{"compound": "La4As2TeS", "space_group": "Imma", "system": "neutral La vacancy (next to 3 As, 1 S and 2 Te), 32-atom cell", "method": "r2SCAN", "density of states within about 0.4 eV of the Fermi level [states/eV per atom]": 0.321}
{"compound": "Nb4WCr3N4", "space_group": "P4mm", "system": "neutral Cr vacancy (site 3 of 3), 48-atom cell", "method": "r2SCAN", "density of states within about 0.4 eV of the Fermi level [states/eV per atom]": 0.374}
{"compound": "Au₂In", "space_group": "I4/mcm", "system": "(101) surface plane, 6.8 Å thick film", "method": "HSE12s", "work function [eV]": 4.45}
{"compound": "BaYPt2", "space_group": "P4/mmm", "method": "PBEsol", "bulk modulus [GPa]": 77}
{"compound": "KCuH2", "space_group": "C2/m", "system": "neutral Cu vacancy, 32-atom cell, from the pure elements", "method": "rMS-RPBEl", "remark": "doubtful: it includes the strain energy of another functional's geometry", "formation energy [eV]": 1.10}
{"compound": "B₇N₅P₂", "space_group": "R3m", "method": "HSE06", "formation energy [eV/atom]": -0.57}
{"compound": "MgYCo₃Cu", "space_group": "R3m", "method": "SevenNet-l3i5 (machine-learned potential)", "shear modulus (Hill average) [GPa]": 42.92, "Young's modulus (Hill average) [GPa]": 113.9, "highest zone-centre vibration of the computed cell [cm⁻¹]": 286.9, "energy of mixing from MgYCu4 and MgYCo4 in the F-43m structure [meV/atom]": 13.28, "Poisson's ratio (Hill average)": 0.327, "longitudinal speed of sound in a polycrystal [km/s]": 4.988}
{"compound": "LaYAg₂", "space_group": "Fm3̄m", "system": "(110) surface plane, 13.0 Å thick film", "method": "SOGGA", "density of states within about 0.2 eV of the Fermi level [states/eV per atom]": 1.041}
{"compound": "MgHgSe₂", "space_group": "I4̄2d", "system": "(110) surface plane, 8.5 Å thick film", "method": "HSE12", "ionization energy [eV]": 6.57}
{"compound": "Ta3W13", "space_group": "Amm2", "system": "neutral Ta vacancy (next to 1 Ta and 7 W), 32-atom cell, Ta-rich", "method": "HSE06", "remark": "doubtful: it includes the strain energy of another functional's geometry", "formation energy [eV]": 5.45}
{"compound": "ScPtAgIn", "space_group": "F4̄3m", "method": "PET-MAD-S 1.6 (machine-learned potential)", "volume [Å³/atom]": 18.1}
{"compound": "RbKMg2H6", "space_group": "P4/mmm", "system": "Na substituting for K, 1 in 4", "method": "rev-vdW-DF2", "theoretical widest gap near the Fermi level [eV]": 2.486, "theoretical gap between filled and empty levels [eV]": 2.486}
{"compound": "Mg₂Cd₂S₃Se", "space_group": "Cm", "system": "neutral Mgᵢ, 32-site supercell, all Δμ = 0 relative to the elemental phases", "method": "PBEsol", "formation energy [eV]": 1.12}
{"compound": "Ru₂Cl₅I", "space_group": "Amm2", "system": "neutral Xeᵢ, 32-site supercell, all Δμ = 0 relative to the elemental phases", "method": "r²SCAN+rVV10", "formation energy [eV]": 2.66}
{"compound": "NbO", "space_group": "Pm3̄m", "system": "Si_Nb, 1 out of 12", "method": "PBEsol+DMFT", "largest lasting moment of a d shell in the paramagnet [μB]": 0.098, "largest instantaneous moment of a d shell [μB]": 1.591}
{"compound": "Ge₂AlTaO₆", "space_group": "R3", "system": "two-dimensional crystal, layer number N = 1", "method": "mTASK", "ionization energy [eV]": 6.35}
{"compound": "Pb₂ZrTiO₆", "space_group": "R3m", "system": "Ta_Ti, 1 out of 4", "method": "HSE06", "theoretical widest gap near the Fermi level [eV]": 3.787, "theoretical gap between filled and empty levels [eV]": 0.000}
{"compound": "Nb₁₅Ru", "space_group": "Pm3̄m", "system": "neutral V_Nb (site 1 of 4), periodic cell with 32 atoms", "method": "r2SCAN", "density of states within about 0.4 eV of the Fermi level [states/eV per atom]": 1.162}
{"compound": "AlBiO₄", "space_group": "Cmmm", "system": "neutral Al antisite on the Bi site, 24-atom cell", "method": "r2SCAN", "theoretical widest gap near the Fermi level [eV]": 2.687, "theoretical gap between filled and empty levels [eV]": 0.000}
{"compound": "TaTe2Br2", "space_group": "C2/m", "method": "r²SCAN+D3(BJ)", "lattice constant a [Å]": 6.765, "lattice constant b [Å]": 12.30, "lattice constant c [Å]": 7.473}
{"compound": "Sr₅Ag₂In", "space_group": "Fmmm", "method": "r2SCAN", "lattice constant a [Å]": 12.17, "lattice constant b [Å]": 12.17, "lattice constant c [Å]": 15.88}
{"compound": "B₅N₃As₂", "space_group": "Cm", "system": "Al_B (site 3 of 5), doped with 20% aluminum", "method": "vdW-DF-C09", "theoretical gap between filled and empty levels [eV]": 0.000}
{"compound": "TiW₂", "space_group": "I4/mmm", "system": "neutral V_Ti, periodic cell with 27 atoms", "method": "HSE06", "density of states within about 0.4 eV of the Fermi level [states/eV per atom]": 0.741}
{"compound": "WAlO₄", "space_group": "C2/m", "system": "Hf_Al, 1 out of 6", "method": "PBEsol", "remark": "doubtful: the cell's symmetry or starting geometry may have kept it from a lower structure", "substitution energy [eV]": 0.81}